Computed values

Crystal & Theory & Remark & Shortest adatom–Al bond length at the global-minimum site [Å] & z_ad − z_top(clean) at the lowest-energy site [Å] & Bader charge at the most stable site [e] & Hirshfeld spin moment (absolute value) of the adsorbed atom at its global-minimum adsorption site [μB] \\
\hline
isolated Cr adatom on Al(110) & r²SCAN+rVV10 & the adatom is metastable, as it's lower once it enters or rearranges the surface & 2.61 & 1.21 & -0.05 & 4.10 \\